First-principles data

tetragonal KCu2As (I41/amd, no. 141)
functional: HSE
theoretical band gap: 1.36 eV

tetragonal CrMoO4 (I41md, no. 109)
functional: HSE
theoretical band gap: 1.86 eV